Simulation summary

Calculations on an In atom (bonded to 5 O at 2.04 to 2.25 Å) in amorphous InGaZnO4 (cooled at 270 K/ps) (defect-free, quenched sample 1) with HSE06 on r2SCAN geometries (remark: such values missed their lab check, which had only other elements; a learned potential made the glass) yield a quadrupole coupling C_Q of ¹¹⁵In of -247 MHz. With HSE06 on r2SCAN geometries, we obtain for an In atom (bonded to 6 O; 3.75 Å from the defect) at an O vacancy holding one H (charge +1; as H on metal; the missing O was bonded to 2 In and 1 Ga; nearest metals Ga at 1.6 Å, In at 2.2 Å, In at 2.6 Å, In at 3.2 Å and In at 3.6 Å) in amorphous In-Ga-Zn-O (In:Ga:Zn = 3:1:1) (remark: such values missed their lab check, which had only other elements; a learned potential made the glass) a quadrupole coupling C_Q of ¹¹⁵In of -196 MHz. With LAK on r2SCAN geometries, we obtain for an In atom (bonded to 6 O; to 5 O without the defect; 3.91 Å from the defect) at interstitial H (charge -1; as a hydroxyl; nearest metals In at 2.2 Å, In at 2.4 Å, In at 2.5 Å, In at 3.0 Å and In at 3.4 Å) in a-In2O3 (remark: such values missed their lab check, which had only other elements; a learned potential made the glass; it may ionize in a larger cell; metals trap two of the electrons, and in HSE06 such forms are almost never as stable as charge +1) a quadrupole coupling C_Q of ¹¹⁵In of 304 MHz.